Simulation summary

RPBE//rev-vdW-DF2 gives SiH2F* → SiHF* + H* on Ru/Si-terminated RuSi(110) with the CsCl structure an activation barrier from the adsorbed reactant of 0.60 eV.
r2SCAN+rVV10//rev-vdW-DF2 predicts that the reaction Mo((CH3)3CN)(NH2)* → Mo((CH3)3CN)* + NH2* on Mo/N-terminated β-Mo2N(001) (remark: the same calculation in rev-vdW-DF2 missed its lab check; the program warned about an electronic state) has an activation barrier from the adsorbed reactant of 1.45 eV.
RPBE//rev-vdW-DF2 predicts that the surface reaction SiCl3F* → SiCl3* + F* on the Si-terminated IrSi(011) surface (axes b < a < c) (remark: the path may rise further; only an estimate, as no saddle converged; further bonds break past the saddle; the reactant is unbound in this method, so this means little) has an activation barrier from the adsorbed reactant of 1.06 eV.
rev-vdW-DF2 predicts that the dissociation of adsorbed SiH3Cl into adsorbed SiH3 and Cl on the Si-terminated (111) surface of C54-phase TiSi2 with 8.8 preadsorbed Si atoms per nm² (slab area 1.36 × 10⁻¹⁴ cm² per cell) (remark: this method missed its lab check on clean surfaces' barriers) has an activation barrier from the adsorbed reactant of 0.59 eV, a reverse activation barrier from the separately adsorbed products of 1.07 eV and an energy of the transition state relative to the gas-phase reactant of 0.27 eV.
optB88-vdW//rev-vdW-DF2 predicts that the reaction CH3CHC(O)CHCHCCH* → CH2CHC(O)CHCHCCH* + H* on Mo(110) (remark: the same calculation in rev-vdW-DF2 missed its lab check) has an activation barrier from the adsorbed reactant of 0.41 eV.
rev-vdW-DF2 predicts that the elementary step *PO → *O + *P on the Al-terminated (110) surface of Al3Ta (remark: this method missed its lab check; the saddle is mainly another motion than the bond's breaking) has an activation barrier from the adsorbed reactant of 0.15 eV.
RPBE//rev-vdW-DF2 predicts that the elementary step CHCHCHCH* → CHCHCCH* + H* on Si-terminated MoSi2(10-11) (hexagonal phase) has an activation barrier from the adsorbed reactant of 0.85 eV.
RPBE//rev-vdW-DF2 gives CH3N(CH)CH2* dissociation into CH3NCH* and CH2* on the Al/Ir-terminated IrAl(110) surface an activation barrier from the adsorbed reactant of 1.32 eV.
r2SCAN+rVV10//rev-vdW-DF2 gives the reaction (EtCp)* → cyclo[C(CHCH3)CHCHCHCH]* + H* on Al-terminated RuAl(100) (remark: the same calculation in rev-vdW-DF2 missed its lab check) an activation barrier from the adsorbed reactant of 1.04 eV.
RPBE//rev-vdW-DF2 predicts that the TaN(10-11) surface reaction HN(CH3)2* → N(CH3)2* + H* (ε phase, N-terminated slab) has an activation barrier from the adsorbed reactant of 0.88 eV and an energy of the transition state relative to the gas-phase reactant of -0.24 eV.
optB88-vdW//rev-vdW-DF2 predicts that the elementary step CHCC(C)CC* + * → CCCC* + CHC* on Ru(10-11) (remark: the same calculation in rev-vdW-DF2 missed its lab check) has an activation barrier from the adsorbed reactant of 0.98 eV.
r2SCAN+rVV10//rev-vdW-DF2 gives the TiSi(210) surface reaction CH3CH2CH3* → CH3CH2CH2* + H* (Si-terminated slab, cell edges b < c < a) (remark: the same calculation in rev-vdW-DF2 missed its lab check) an activation barrier from the adsorbed reactant of 1.12 eV and an energy of the transition state relative to the gas-phase reactant of 0.65 eV.
r2SCAN+rVV10//rev-vdW-DF2 predicts that the reaction Pt(acac)2* → Pt(acac)* + acac* on Si-terminated PtSi(011) (axes b < a < c) (acac: acetylacetonate) (remark: the same calculation in rev-vdW-DF2 missed its lab check; DFT didn't follow the whole path) has an activation barrier from the adsorbed reactant of 0.18 eV and an energy of the transition state relative to the gas-phase reactant of -2.43 eV.
optB88-vdW//rev-vdW-DF2 predicts that Mo–ligand bond scission in Mo(N(CH3)2)* forming Mo* and N(CH3)2* on Mo3Si(110) with Si termination (remark: the same calculation in rev-vdW-DF2 missed its lab check) has an activation barrier from the adsorbed reactant of 0.75 eV.
optB88-vdW//rev-vdW-DF2 predicts that RhCl* dissociation to Rh* + Cl* at the Al/Rh-terminated RhAl(110) surface (remark: the same calculation in rev-vdW-DF2 missed its lab check) has an activation barrier from the adsorbed reactant of 0.10 eV.
optB88-vdW//rev-vdW-DF2 gives the reaction N(CH3)2* → CH3NCH2* + H* on Cu(111) (remark: the same calculation in rev-vdW-DF2 missed its lab check) an activation barrier from the adsorbed reactant of 1.05 eV.
r2SCAN+rVV10//rev-vdW-DF2 predicts that Hf(NH2)(a) → Hf(a) + NH2(a) on the (100) face of HfN exposing both Hf and N (remark: the same calculation in rev-vdW-DF2 missed its lab check; the program warned about an electronic state) has an activation barrier from the adsorbed reactant of 1.24 eV.
r2SCAN+rVV10//rev-vdW-DF2 gives CH3Cl* → CH3* + Cl* on the Si-terminated NbSi2(10-12) surface (remark: the same calculation in rev-vdW-DF2 missed its lab check) an activation barrier from the adsorbed reactant of 0.61 eV and an energy of the transition state relative to the gas-phase reactant of 0.14 eV.
rev-vdW-DF2 predicts that conversion of the ring species cyclo[CCHCHCHCH]* to cyclo[CCCHCHCH]* with release of H* onto Co/Si-terminated CoSi(100) (remark: this method missed its lab check) has an activation barrier from the adsorbed reactant of 0.73 eV.
optB88-vdW//rev-vdW-DF2 predicts that the reaction cyclo[CH(SiH2)CHCHCHCH]* → cyclo[CH(SiH)CHCHCHCH]* + H* on Sc/Si-terminated ScSi(010) (axes c < a < b) (remark: the same calculation in rev-vdW-DF2 missed its lab check; the program warned about an electronic state) has an activation barrier from the adsorbed reactant of 0.73 eV.
RPBE//rev-vdW-DF2 predicts that the dissociation of SiHOCH(CH2N(CH3)2)(CH3)* into SiOCH(CH2N(CH3)2)(CH3)* and H* on Ni/Si-terminated NiSi(111) (remark: the surface itself rearranges; the saddle has no imaginary mode on a rigid slab; the top lies below the separated reactants or products) has an activation barrier from the adsorbed reactant of -0.02 eV.
RPBE//rev-vdW-DF2 gives CHOH(ads) → HCO(ads) + H(ads) on NiAl(110) with mixed Al/Ni termination an activation barrier from the adsorbed reactant of 0.67 eV.
optB88-vdW//rev-vdW-DF2 predicts that Ti(NH2)Br2(ads) → Ti(NH2)Br(ads) + Br(ads) on TiN(100) with mixed N/Ti termination (remark: the same calculation in rev-vdW-DF2 missed its lab check) has an activation barrier from the adsorbed reactant of 0.65 eV.
r2SCAN+rVV10//rev-vdW-DF2 predicts that the bond scission of adsorbed CH2CH that gives C2H2* and H* on cobalt (0001) (remark: the same calculation in rev-vdW-DF2 missed its lab check) has an activation barrier from the adsorbed reactant of 0.04 eV.
r2SCAN+rVV10//rev-vdW-DF2 predicts that the reaction CF3C(O)CO* → CC(CF3)O* + O* on Rh(211) (remark: the same calculation in rev-vdW-DF2 missed its lab check; the slab's lower magnetic state isn't used) has an activation barrier from the adsorbed reactant of 0.72 eV.
RPBE//rev-vdW-DF2 gives the bond scission of adsorbed CH3C(CH)O that gives CH3C(C)O* and H* on nickel (111) an activation barrier from the adsorbed reactant of 0.67 eV.
RPBE//rev-vdW-DF2 gives Al(CH3)Cl2(ads) → Al(CH3)Cl(ads) + Cl(ads) on Al3Sc(111) with mixed Al/Sc termination an activation barrier from the adsorbed reactant of 0.09 eV and an energy of the transition state relative to the gas-phase reactant of -0.69 eV.
optB88-vdW//rev-vdW-DF2 predicts that HCHO(ads) → HCO(ads) + H(ads) on CoSi2(110) with mixed Co/Si termination (remark: the same calculation in rev-vdW-DF2 missed its lab check) has an activation barrier from the adsorbed reactant of 0.96 eV and an energy of the transition state relative to the gas-phase reactant of -1.06 eV.
r2SCAN+rVV10//rev-vdW-DF2 predicts that CHNH2(ads) → CNH2(ads) + H(ads) on Ti5Si3(0001) with mixed Si/Ti termination (remark: the same calculation in rev-vdW-DF2 missed its lab check; run without spin, with rev-vdW-DF2's change with spin added; the program warned about an electronic state) has an activation barrier from the adsorbed reactant of 0.77 eV.
optB88-vdW//rev-vdW-DF2 gives the reaction Ir(EtCp)(cod)* → Ir(cyclo[CCH2CH2CHCHCH2CH2CH])(EtCp)* + H* on Ir(111) precovered with 5.6 NH per nm² (1.61 nm² cell, cod: 1,5-cyclooctadiene) (remark: the same calculation in rev-vdW-DF2 missed its lab check on clean surfaces' barriers; the layer has a lower arrangement that the search missed; the layer rearranges into a higher form than its reference, and a lower one may exist; the search may have missed a lower arrangement of the layer) an activation barrier from the adsorbed reactant of 1.41 eV.
r2SCAN+rVV10//rev-vdW-DF2 gives H loss from SiH2OC(CH3)(CHC(CH3)(O))* to give SiHOC(CH3)(CHC(CH3)(O))* + H* on RhSi(011) (MnP-type, Si-terminated, axis convention b < a < c) (remark: the same calculation in rev-vdW-DF2 missed its lab check) an activation barrier from the adsorbed reactant of 0.22 eV.
r2SCAN+rVV10//rev-vdW-DF2 predicts that C2H5* → C2H4* + H* on the Si-terminated NiSi2(111) surface (remark: the same calculation in rev-vdW-DF2 missed its lab check) has an activation barrier from the adsorbed reactant of 1.90 eV.